Computed values

compound  space group  case  method  remark  result
clean In<sub>0.5</sub>Ga<sub>0.5</sub>As(110) surface  -  recoil ejection of Ga from the surface, kick 50° from the outward normal at a random open azimuth to the Ga atom, which has 3 Ga-As bonds to the surface and lies 0.84 Å below the highest atom, 1.46 nm² cell at 0 K, one trajectory after a recoil of 11.49 eV  r2SCAN molecular dynamics  -  strongest attractive force pulling the gallium atom back towards the surface 1.57 eV/Å; outward normal displacement of Ga at peak force 0.69 Å; angle between the flight direction and the surface normal as the Ga comes clear 67 degrees; in-plane E<sub>k</sub> of the Ga recoil as it escapes the surface 4.85 eV; instantaneous kinetic energy of the substrate atoms as the Ga breaks clear 0.30 eV; largest displacement of any substrate atom when the gallium atom breaks free of the surface 0.70 Å
clean wz-ZnO(10-10) surface  -  ordered monolayer of the thiol C6HF5S (R-SH → RS* + H*, R = pentafluorophenyl, H* on a surface anion), 2.39 molecules per nm², 2 per cell  rev-vdW-DF2  not checked against measurements  grafting energy per molecule from the vapour onto the ungrafted surface (favourable when negative) -2.24 eV; area-normalised energy of reaction between the uncoated substrate and the vapour (negative when exothermic) -5.3 eV/nm²
InAl<sub>3</sub>P<sub>4</sub>  P-43m, cubic  rhodium substitutional on aluminum, an ordered alloy  r2SCAN with HSE06 band edges  -  ZPL position for electron capture by a center of charge +1 1.59 eV; Franck-Condon shift d<sub>FC</sub> for capture of an electron by a center of charge +1 0.16 eV; mean energy of the phonons coupled to electron capture by a center of charge +1 36 meV; lower-bound Huang-Rhys factor for capture of an electron by the defect with charge +1 4.4; classical activation energy for non-radiative electron capture by a centre of charge +1 3.16 eV; photoluminescence linewidth at 300 K for recombination of a conduction-band electron with the defect in charge state +1 0.23 eV
cubic BAs  -  hafnium interstitial defect, in the lowest form on its migration path  r2SCAN  not checked against measurements  V<sub>rel</sub> (q = 0) 27.8 Å³
Sc,V-codoped polar orthorhombic HfO<sub>2</sub> (Pca2₁) with 3.12% Sc and 3.12% V on the cation sites  -  stress-free, one quasi-random Hf30ScVO64 cell, uniform polarization reversal with the polar and spacer layers swapping roles  HSE06 on r2SCAN+rVV10 geometries  not checked against measurements; may be too low, as this method's own top may lie elsewhere; another path to the same state is lower  ferroelectric switching barrier 28.0 meV per formula unit
AlSb  F-43m, cubic  Al recoil, bonded to 4 Sb, 144-atom cell at 0 K, kicked along [-1 -0.72 0.65], 11° from pointing at a bonded neighbour, on a line that passes 0.5 Å from the Sb atom 2.6 Å ahead, one trajectory after a recoil of 18.8 eV  PBEsol on r2SCAN geometries  not checked against measurements  highest potential energy of any trajectory frame, referenced to the ideal crystal 14.36 eV
MFM capacitor at V = 0 (film: Pca21 Hf<sub>0.5</sub>Zr<sub>0.5</sub>O<sub>2</sub> (001), both electrodes: TiN (111) with N termination)  -  8 cation planes thick, ordered alloy, rock-salt TiN strained to fit the film, abrupt single-domain model, polarization counted from cubic fluorite, with 1/2 H added for each outermost cation at its top interface, polarized away from the top interface, at the interface that the polarization points away from  r2SCAN+rVV10  not checked against measurements; an electrode reconstructed; the film reconstructed here  areal density of Zr(film)–Ti(electrode) contacts 5.0 per nm²; d<sub>min</sub>(Zr_film–Ti_electrode) 3.10 Å; average contact length d<sub>avg</sub> from zirconium in the film to titanium in the electrode 3.56 Å; areal density of Hf(film)–Ti(electrode) contacts 6.3 per nm²; d<sub>min</sub>(Hf_film–Ti_electrode) 3.11 Å; average contact length d<sub>avg</sub> from hafnium in the film to titanium in the electrode 3.73 Å
α-cristobalite SiO<sub>2</sub> (101) slab, NH<sub>2</sub> coverage 4.9 nm⁻²  -  etch step (*O)3Si(NH2) + HCl(g) → (*O)3SiCl + NH3(g) (HCl replacing NH2), 1.63 nm² cell  transition-state theory on HSE06-D3(BJ)//r2SCAN+rVV10 with a ωB97M-V cluster correction  r2SCAN+rVV10 missed its lab check on barriers; a higher saddle may lie on the way; a lower path may exist; a proton is already shared or passed in the adsorbed state; the saddle covers only a later part of the step; the surface is metastable, as it has a lower form  log base 10 of the per-second reaction rate constant of the adsorbed species at 25 °C -6.4; log base 10 of the per-second reaction rate constant of the adsorbed species at 250 °C 2.1; log base 10 of the per-second reaction rate constant of the adsorbed species at 600 °C 6.7
aqueous cleavage of the Ge-Si bond of Ge(OH)2-Si on an edge of a ten-atom cage cut from silicon and capped with H, as on a (100) face, with Si elsewhere (a cluster model of SiGe) by OH⁻  -  3 further explicit waters, etchant at 1 mol/L, associative path  ωB97M-V/SMD//B3LYP-D4  this method missed its lab check; no saddle was found, so a constrained structure stands in for it  electronic energy of TS2 (Ge-Si bond cleavage) relative to the separated reactants -27.0 kJ/mol
Pbcn HfO<sub>2</sub> (111) slab in vacuum (5 cation layers)  -  indexed on a 4.9 × 5.7 × 5.2 Å cell, with 2 H2O taken up on each face per 48 Å² cell  r2SCAN+rVV10  this method missed its lab check; it may have no barrier to the lower form; only metastable  surface energy per unit area (mean of both faces, relative to the crystal and free H2O at 0 K) 0.4 J m-2
partially F-terminated AlN(0001) (three F to every four top Al atoms)  -  intact adsorbed PH3, coverage 1.00 per nm²  r2SCAN on r2SCAN+rVV10 geometries  the slab has an unscreened polarization field; a bond of the surface opens  adsorbate-induced VL shift vs. the surface before adsorption 0.07 eV
SiH3Cl adsorbed on Ni/Si-terminated NiSi(111) precovered with 1.9 acac per nm²  -  1.54 nm² cell, acac: acetylacetonate  r2SCAN+rVV10//rev-vdW-DF2  the same calculation in rev-vdW-DF2 missed its lab check on clean surfaces; the clean surface's cell may differ in width  ΔΔE_ads vs. clean surface (positive = weaker binding) -0.13 eV
reactant complex of the gas-phase ligand exchange Rh(EtCp)(CO)2 + AlH3 → RhH(CO)2 + AlH2(EtCp)  -  singlet  PW6B95-D3(BJ)//ωB97X-D3(BJ)  not checked against measurements  enthalpy change from the free reactants at 298 K -74.2 kJ/mol
amorphous 2:1:1 indium-gallium-zinc oxide  -  O atom (bonded to 2 In and 1 Ga; 3.61 Å from the defect) at an O vacancy holding one H (charge +1; as H on metal; the missing O was bonded to 3 In; nearest metals In at 1.9 Å, In at 2.1 Å, In at 2.3 Å, In at 3.1 Å and Ga at 3.3 Å)  r2SCAN  not checked against measurements; a learned potential made the glass; without the cell's charged background, about 0.2 eV higher per unit of positive charge; with the core hole its sign may differ  initial-state oxygen 1s core-electron binding energy minus its mean value in the film without defects -0.01 eV; initial-state oxygen 1s core-electron binding energy minus that of the same atom without the defect 0.09 eV
Y,Ta-codoped polar orthorhombic HfO<sub>2</sub> (Pca2₁) with 6.25% Y and 6.25% Ta on the cation sites  -  (001) film at -2% biaxial strain, one quasi-random Hf28Y2Ta2O64 cell, uniform polarization reversal with the polar and spacer layers swapping roles  r2SCAN+rVV10  not checked against measurements  ferroelectric switching barrier 76.5 meV per formula unit; reaction energy of polarization switching, E<sub>final</sub> − E<sub>initial</sub>, without dopant rearrangement -1.8 meV per formula unit; half the switched polarization along c 59.7 μC cm⁻²
Si0.5Ge0.5(100)-(2×1), with one Cl on each dimer atom  -  etch step (*Si)GeCl3 + Cl(g) → *Si• + GeCl4(g) (Cl• breaking the last Ge-Si back bond, from the Ge side; once the site has reacted with 2 Cl2), at a site where one Ge atom starts bonded to Cl at 2.17, Cl at 2.18, Cl at 2.19, Si at 2.53 Å, 1.22 nm² cell  transition-state theory on HSE06-D3(BJ)//r2SCAN+rVV10 with a ωB97M-V cluster correction  r2SCAN+rVV10 missed its lab check on barriers; a lower path may exist; includes the strain of a crowded layer; one random arrangement of the alloy; semilocal DFT tends to lower or remove radicals' barriers; without the halogen atom's spin-orbit coupling  lg(r/s⁻¹) per free surface site at 25 °C, starting from the gas at a pressure of 1 Torr -2.0; lg(r/s⁻¹) per free surface site at 250 °C, starting from the gas at a pressure of 1 Torr 0.7; lg(r/s⁻¹) per free surface site at 600 °C, starting from the gas at a pressure of 1 Torr 2.2
near-interfacial V_O defect with one S atom added, a-HfO<sub>2</sub> on a-In<sub>2</sub>O<sub>3</sub>  -  0.6 Å into the amorphous In2O3 from interface 1  TASK  one site in one model; shallow levels aren't counted; the passivant doesn't stay bonded at the defect; includes a wider rearrangement of the stack; a more oxidized form may be more stable  q(E<sub>F</sub> = E<sub>VBM</sub>), a-In<sub>2</sub>O<sub>3</sub> 6 e
the Ir adatom on fcc Ir(210)  -  ideal cut  RPBE + transition-state theory with r2SCAN vibrations  the same calculation in r2SCAN missed its lab check; this ideal face wouldn't be stable in equilibrium  base-10 logarithm of the defect diffusion coefficient (cm²/s) parallel to [001] at 300 °C -13.3
amorphous oxide of Ga and Zn in the atomic ratio 1:2  -  Zn atom (bonded to 4 O at 1.87 to 2.03 Å), defect-free, quenched sample 3  r2SCAN with semicore states  such values missed their lab check; a learned potential made the glass; the sign means little, as η is near 1  C_Q(⁶⁷Zn) -16.5 MHz
N on O's site near the interface of amorphous Al2O3 on amorphous InGa3Zn2O8  -  1.1 Å into the amorphous InGa3Zn2O8 from interface 1, at a site bonded to 2 Ga + 1 In  TASK  one site in one model; a metastable level in HSE06; includes a wider rearrangement of the stack; not converged with the cell's size; the same calculation in HSE06 missed its lab check  (+2/+1) charge transition level above the VBM of amorphous InGa<sub>3</sub>Zn<sub>2</sub>O<sub>8</sub> 1.43 eV; (+1/0) charge transition level above the VBM of amorphous InGa<sub>3</sub>Zn<sub>2</sub>O<sub>8</sub> 1.15 eV
NiSi2  Fm-3m  Be migration by the vacancy mechanism, on Si's site, paired with a vacancy of Si  PBEsol on r2SCAN geometries  not checked against measurements  binding energy of the solute–vacancy pair (positive values mean binding) -0.15 eV
HF<sub>2</sub>⁻-induced rupture of the Si–Si bond in the model SiGeSn cluster Si(SiH<sub>3</sub>)(SnH<sub>3</sub>)(OH)-SiH<sub>3</sub> in water  -  3 further explicit waters, etchant at 1 mol/L, associative path  r2SCAN-D4/SMD//B3LYP-D4  this method missed its lab check  ΔG of the first intermediate (adduct) vs. separated reactants at 25 °C 20.7 kJ/mol; Gibbs free energy of the second intermediate (bond cleaved, new group on the central atom) relative to the separated reactants at 25 °C 68.5 kJ/mol; Gibbs free energy change at 25 °C from the isolated reactants to the third transition state (transfer of hydrogen) 65.3 kJ/mol
CuCl(s)  F-43m  etch reaction CuCl(s) + C2H6(g) → Cu(C2H5)(g) + HCl(g)  HSE06-D3(BJ)//r2SCAN+rVV10  only r2SCAN+rVV10 has a lab check's verdict  overall reaction energy per atom removed 4.14 eV
SiClF<sub>3</sub>* → SiClF<sub>2</sub>* + F* on Co/Si-terminated CoSi<sub>2</sub>(110)  -  -  r2SCAN+rVV10//rev-vdW-DF2  the same calculation in rev-vdW-DF2 missed its lab check; DFT didn't follow the whole path  transition-state energy relative to the adsorbed reactant 0.83 eV; transition-state level on the energy profile, with the gas-phase reactant as zero 0.46 eV